Calculated properties

When interstitial He in NaIrSi2 in Cmcm is calculated with r2SCAN, the ΔM_tot of the cell on adding one He atom is 0.00 μ_B.

We ran r2SCAN on NaTi5O10 in P2/m and found that its modulus of rigidity (G) is 63 GPa and its Young's modulus is 165 GPa.

When PbP2N4 in Pna2_1 is calculated with r2SCAN+rVV10, the modulus of rigidity (G) is 62 GPa and the Young's modulus is 155 GPa.

When a F-for-O substitution in In2Ti2O7 in C2/m is calculated with the study of a defect in HSE06 (with r2SCAN's lattice and size correction), the deepest defect transition level measured from the nearer of the VBM and CBM (HSE06) is 0.70 eV and the impurity donor depth below the bottom of the conduction band with the HSE06 hybrid functional is 0.70 eV.

We ran r2SCAN+rVV10 on Ca7Mg2Sb2Te6 in P-3m1 and found that its ρ is 4.23 g/cc, its decomposition energy ΔE_d (compound minus competing phases) is 4 meV/atom and its energy of cohesion is 3.95 eV atom⁻¹.

We ran r2SCAN+rVV10 on Ge(SeO4)2 in P-3 and found that its electron effective mass is 0.53 m_0.

When Ba3IrC in Pmmm is calculated with r2SCAN, the formation energy from the elements is -0.16 eV atom⁻¹.

We ran r2SCAN on Hf5Al2C3 (01-12) in R-3m and found that its E_surf is 2.02 J/m^2.

When Ca2OS in R-3m is calculated with HSEsol, the formation energy from the elements is -2.59 eV atom⁻¹.

When langasite-type strontium gallogermanate is calculated with PBEsol, the modulus of rigidity (G) is 50 GPa and the Young's modulus is 130 GPa.

When Sr8O7 in P4/mmm is calculated with r2SCAN+rVV10, the V/N is 18.6 A^3/atom.

When Ni3CuO in Pm-3m is calculated with r2SCAN, the max. atomic moment is 0.36 μ_B, the saturation magnetisation μ_0M_s is 0.00 T, the spin polarization ratio at the Fermi energy (absolute value) is 0.00 % and the energy advantage of parallel spin alignment over the best alternative arrangement is -6 meV per magnetic atom.

When Ti3BO (201) in Pnma is calculated with r2SCAN, the E_surf is 2.47 J/m^2.

When Zn19Hf20N40 in Cm is calculated with r2SCAN, the ρ is 9.25 g/cc, the decomposition energy ΔE_d (compound minus competing phases) is 53 meV/atom and the energy of cohesion is 5.52 eV atom⁻¹.

We ran r2SCAN+rVV10 on Mg2Sc3S5 in I4/mmm (face: (0 0 1)) and found that its contribution of {001} to the surface area of the equilibrium crystal shape (ECS) is 35 %.

When yttrium sesquioxide (Y2O3) in Pn-3m is calculated with r2SCAN, the formation energy from the elements is -3.37 eV atom⁻¹. Experiment gives Y2O3 (Ia-3) a formation enthalpy of -1905.3 kJ/mol (298 K).

We ran r2SCAN on Sm2IrB3 (30-31) in P6/mmm and found that its work function is 2.73 eV.

When the neutral Ag vacancy in TlAg2AlS4 in I-4 (Ag-rich) is calculated with r2SCAN+rVV10, the defect formation energy is 1.14 eV.

We ran r2SCAN on Ti2Ir3Al in C2/m and found that its net magnetic moment μ is 0.00 μ_B/atom.

When PbGeTeO6 in P312 is calculated with r2SCAN+rVV10, the ρ is 6.85 g/cc, the decomposition energy ΔE_d (compound minus competing phases) is -16 meV/atom and the energy of cohesion is 4.47 eV atom⁻¹.

When Cs3BiS4 in Pnma is calculated with PBEsol, the calculated minimum direct energy gap is 1.41 eV.

When Cs2La4Y2Ge5Se7 in P1 is calculated with PBEsol, the net magnetic moment μ is 0.00 μ_B/atom.

We ran r2SCAN on Ca3SbN in Cmcm and found that its ρ is 3.57 g/cc, its decomposition energy ΔE_d (compound minus competing phases) is 260 meV/atom, its energy of cohesion is 3.76 eV atom⁻¹ and its electronic DOS g(E_F) is 0.36 per eV per atom.

When Ruddlesden-Popper Sr2HfO4 is calculated with r2SCAN, the calculated minimum direct energy gap is 4.37 eV.

When Zr12Co15Al32 in P4/mmm is calculated with r2SCAN, the net magnetic moment μ is 0.15 μ_B/atom.

We ran r2SCAN+rVV10 on SrHf2N3 in P-3m1 and found that its net magnetic moment μ is 0.00 μ_B/atom.

When Sr3Ti2O7 (100) in Pmm2 is calculated with r2SCAN+U, the E_surf is 0.39 J/m^2.

When ScWN (110) in P4/nmm is calculated with r2SCAN, the E_surf is 2.10 J/m^2.

When CaCu4P2 in P4_2/mnm is calculated with r2SCAN, the V/N is 14.2 A^3/atom.

We ran r2SCAN on CsCuHfS3 in Cmcm (elements: metals) and found that its lowest antisite pair formation energy is 2.15 eV.

We ran PBEsol on Ir4BeB3 (100) in I4/mcm and found that its E_surf is 1.76 J/m^2.

When Mg5IrPt5Zn in Imm2 is calculated with r2SCAN, the V/N is 15.1 A^3/atom.